Computed values

CaMn2PN in Cmcm, #63
functional: r²SCAN
nearest neighbours (Mn–N): 1.87 Å
nearest neighbours (Mn–P): 2.42 Å
nearest neighbours (Ca–N): 2.58 Å

spinel hafnium(IV) nitride
functional: r²SCAN
nearest neighbours (Hf–N): 2.08 Å

LiEu(SO4)2 in P-4n2, #118
functional: r²SCAN
nearest neighbours (S–O): 1.47 Å
nearest neighbours (Li–O): 1.88 Å
nearest neighbours (Eu–O): 2.42 Å

Cu6SnWS8 in F-43m, #216
functional: r²SCAN
nearest neighbours (W–S): 2.26 Å
nearest neighbours (Cu–S): 2.30 Å
nearest neighbours (Sn–S): 2.44 Å

SrB4S7 in Pmn2_1, #31
functional: r²SCAN
nearest neighbours (B–S): 1.89 Å
nearest neighbours (Sr–S): 3.13 Å

Cu2CdSiTe2S2 in C2, #5
functional: r²SCAN
nearest neighbours (Si–S): 2.17 Å
nearest neighbours (Cu–S): 2.30 Å
nearest neighbours (Si–Te): 2.53 Å
nearest neighbours (Cd–S): 2.59 Å

EuBi2O4I in P4/mmm
functional: r²SCAN
nearest neighbours (Bi–O): 2.24 Å
nearest neighbours (Eu–O): 2.43 Å
nearest neighbours (Bi–I): 3.65 Å

Ba2SrF6 in Immm, #71
functional: r²SCAN
nearest neighbours (Sr–F): 2.52 Å
nearest neighbours (Ba–F): 2.66 Å

MgCd2Te3 in Cc, #9
functional: r2SCAN+rVV10
nearest neighbours (Mg–Te): 2.78 Å
nearest neighbours (Cd–Te): 2.82 Å

BaAs2O6 in P-31m, #162
functional: r²SCAN
nearest neighbours (As–O): 1.84 Å
nearest neighbours (Ba–O): 2.68 Å

CuAu-type copper indium diselenide
functional: r2SCAN+rVV10
nearest neighbours (Cu–Se): 2.41 Å
nearest neighbours (In–Se): 2.61 Å

brannerite-type CdV2O6 in C2/m
functional: r²SCAN
nearest neighbours (V–O): 1.67 Å
nearest neighbours (Cd–O): 2.23 Å

ThCr2Si2-type SrRh2As2
functional: r²SCAN
nearest neighbours (Rh–As): 2.45 Å
nearest neighbours (Sr–As): 3.31 Å

barium pentafluoroaluminate in P2_12_12_1, #19
functional: r²SCAN
nearest neighbours (Al–F): 1.77 Å
nearest neighbours (Ba–F): 2.64 Å

Ba2YCoO5 in P2_1/c, #14
functional: r2SCAN+U
nearest neighbours (Co–O): 1.82 Å
nearest neighbours (Y–O): 2.18 Å
nearest neighbours (Ba–O): 2.65 Å

CaLaCrTiO6 in Pc, #7
functional: r2SCAN+U
nearest neighbours (Ti–O): 1.95 Å
nearest neighbours (Cr–O): 1.98 Å
nearest neighbours (Ca–O): 2.37 Å
nearest neighbours (La–O): 2.40 Å

Li3CuO3 in P4_2/mnm, #136
functional: r²SCAN
nearest neighbours (Cu–O): 1.81 Å
nearest neighbours (Li–O): 1.89 Å

ErNiBC in P4/nmm
functional: r²SCAN
nearest neighbours (B–C): 1.49 Å
nearest neighbours (Ni–B): 2.08 Å
nearest neighbours (Er–C): 2.39 Å

NaLa(CO3)2 in Pmc2_1, #26
functional: r²SCAN
nearest neighbours (C–O): 1.28 Å
nearest neighbours (Na–O): 2.33 Å
nearest neighbours (La–O): 2.52 Å

LaMoO4 in P4/nbm, #125
functional: r2SCAN+U
nearest neighbours (Mo–O): 1.86 Å
nearest neighbours (La–O): 2.51 Å

In2SiO5 in Pnnm
functional: r²SCAN
nearest neighbours (Si–O): 1.64 Å
nearest neighbours (In–O): 2.02 Å

Mn2Co21B6 in Fm-3m
functional: r²SCAN
nearest neighbours (Co–B): 2.07 Å
nearest neighbours (Co–Co): 2.31 Å
nearest neighbours (Mn–Co): 2.40 Å

Ce2Zr2O7 in Fd-3m
functional: r2SCAN+U
nearest neighbours (Zr–O): 2.10 Å
nearest neighbours (Ce–O): 2.33 Å

strontium hexafluoroaurate in P-4m2, #115
functional: r2SCAN+rVV10
nearest neighbours (Au–F): 1.89 Å
nearest neighbours (Sr–F): 2.61 Å